Calculated properties

Task: estimate the LDA result for Li4Co3NiO8 (R-3m).
Answer: formation energy -1.80 eV per atom

Task: estimate the MACE-MPA-0 (machine-learned potential) result for Sr2ZrRuO6 (P4/mcc).
Answer: formation energy -2.65 eV per atom

Q: What does r²SCAN give for barium iron tantalate (No. 123) (remark: doubtful: it includes the strain energy of another functional's geometry)?
A: The formation energy is -2.92 eV per atom.

Task: estimate the GGA-PBEsol result for Ge2C (No. 156).
Answer: formation energy 0.45 eV per atom